Calculated properties

1. SrI2 (space group R-3m), sheet, 3 layers: rVV10 mean electron mass 0.55 m_e
2. SrCa3S2Cl4 (space group Pm): r2SCAN+D3(BJ) mean electron mass 0.76 m_e
3. Rb2InBr5 (space group P4/mmm): PBEsol+D3 mean electron mass 0.41 m_e
4. monoclinic Au3Al3Se5S (space group Cm): r2SCAN+SOC (remark: doubtful) mean electron mass 0.31 m_e
5. tetragonal KRbCa2As2 (space group P4mm): DFT (r2SCAN) mean electron mass 0.26 m_e
6. triclinic Rb2Al2As2O (space group P-1): DFT (PBEsol) mean electron mass 0.21 m_e
7. orthorhombic Cs2HgTe2 (space group Ibam): DFT (PBEsol) (remark: doubtful) mean electron mass 0.24 m_e
8. HfTiPd4O12 (space group C2/m): DFT-LDA mean electron mass 0.73 m_e
9. triclinic C3NH5Br (space group P-1): HLE17 (remark: doubtful) mean electron mass 3.90 m_e
10. AgGaP2Se6 (space group C2): DFT (r2SCAN) mean electron mass 0.24 m_e
11. monoclinic Sc3InGa2Al4N10 (space group C2): DFT (r2SCAN) mean electron mass 0.40 m_e
12. monoclinic Al2Ga2N3P (space group Pm): mBJ mean electron mass 0.26 m_e
13. monoclinic barium pyrovanadate (Ba2V2O7) (space group C2/m): vdW-DF3-opt2 mean electron mass 2.25 m_e
14. triclinic Mg2Zn3SSe4 (space group P1): DFT (PBEsol) mean electron mass 0.15 m_e
15. orthorhombic K3NbO2S2 (space group Fmm2): rMS-RPBEl (remark: doubtful) mean electron mass 1.70 m_e
16. monoclinic Cd2TaNbO7 (space group Cm): mBJ mean electron mass 2.36 m_e
17. tetragonal yttrium tantalate (YTaO4) (space group I4_1md): vdW-DF-cx mean electron mass 0.97 m_e
18. tetragonal BeCuAgCl4 (space group I-4): M06-SX mean electron mass 0.38 m_e
19. triclinic KGeTe3 (space group P-1): DFT-LDA mean electron mass 0.58 m_e
20. tetragonal LiO2Cl (space group P4_2/ncm), nanosheet, 1 layer: MVS mean electron mass 1.24 m_e
21. monoclinic iridium(III) bromide (IrBr3) (space group C2/m): r2SCAN+rVV10 mean electron mass 1.01 m_e
22. Mg3HgTe2Se2 (space group Cmm2): PBEsol+D3 mean electron mass 0.13 m_e
23. rhombohedral Pb4SnSe4Te (space group R-3m): DFT (r2SCAN) (remark: doubtful) mean electron mass 0.15 m_e
24. monoclinic Bi6Se2S4Te3 (space group Cm): r2SCAN+D3(BJ) mean electron mass 0.18 m_e
25. orthorhombic Be2Zn3SSe4 (space group Imm2): DFT (PBEsol) mean electron mass 0.17 m_e
26. monoclinic InGa3Al8As12 (space group Cm): DFT (r2SCAN) (remark: doubtful) mean electron mass 0.33 m_e
27. orthorhombic MgCu2SiS2Te2 (space group Fmm2): PBEsol+D3(BJ) mean electron mass 0.30 m_e
28. monoclinic SnSSe (space group C2/c): DFT-LDA (remark: doubtful) mean electron mass 0.38 m_e
29. trigonal LiRhS2 (space group P-3m1): DFT-LDA mean electron mass 0.59 m_e
30. CsRbK2Sr4Bi4 (space group I4mm): hybrid DFT (HSE06) mean electron mass 0.17 m_e
31. rhombohedral Ag2TeI6 (space group R-3): r2SCAN+D3(BJ) mean electron mass 1.55 m_e
32. K4InBr4Cl (space group I4/m): vdW-DF2 mean electron mass 0.74 m_e